{"compound": "hexagonal tantalum(III) nitride", "space_group": "P-6m2", "system": "cleavage along a (10-10) plane doped with Cu at Ta sites, WC-type structure, 2.95 Cu per nm² or 1 per 4 primitive surface cells, neutral cell, cleaved between planes 1.70 Å apart, N-terminated on one side and Ta-terminated on the other", "method": "DFT-r2SCAN", "remark": "not checked against measurements; r2SCAN probably overstates the clean faces' magnetism", "change in the rigid work of separation per Cu atom (from the pure crystal's) [eV]": -4.13, "peak traction (in rigid separation) [GPa]": 43.8, "relative change in the peak traction (from the pure crystal's) [%]": -30.4}